Calculated properties

| Formula | System | Functional | Remark | Electronic energy of reaction [eV] | ΔG_rxn (200 °C, each gas at 1 bar) [eV] | ΔG_rxn (300 °C, each gas at 1 bar) [eV] | ΔG_rxn (400 °C, each gas at 1 bar) [eV] |
|---|---|---|---|---|---|---|---|
| reaction Ru(acac)3(g) → Ru(s) + 9/2 C2H4(g) + 6 CO(g) + 3/2 H2(g) | acac: acetylacetonate | RPBE//rev-vdW-DF2 | this method missed its lab check, putting depositions too far uphill | 7.26 | -2.01 | -3.71 | -5.39 |